Computed values

At the HSE level, LiCaF3 in Cmcm shows a calculated direct band gap of 10.29 eV.
According to r²SCAN, LiPt4Zn3 in P4/mmm has a shear elastic modulus of 47 GPa and an elastic modulus of 127 GPa.
According to r²SCAN+U, orthorhombic KCrF₅ in Immm, No. 71 has an atomic volume of 15 Å³ per atom.
At the r²SCAN level, rhombohedral NaOCN in R3m, No. 160 shows a calculated direct band gap of 5.16 eV.
According to r²SCAN, tetragonal BaHg₃Tl in I4̄m2, No. 119 has an atomic volume of 30 Å³ per atom.
According to r²SCAN+rVV10, rhombohedral MgSn₂Cl₆ in R3, No. 146 has a density ρ of 3.25 g/cm³, an energy above the lowest-energy combination of other phases of 29 meV atom⁻¹ and a cohesive energy per atom of 3.37 eV atom⁻¹.
According to r²SCAN+U, monoclinic LiMnSi₂O₆ in P2₁/c, No. 14 has a calculated band gap Eg of 1.7 eV.
According to r²SCAN+rVV10, Ra2NdBiO6 in C2/m has a density ρ of 8.75 g/cm³ and an energy above the lowest-energy combination of other phases of -107 meV atom⁻¹.